Calculated properties

When MgAg2GeS4 (100) (I-4, no. 82) (film 8.5 angstroms in thickness) is calculated with LDA, the ionization potential is 6.20 eV.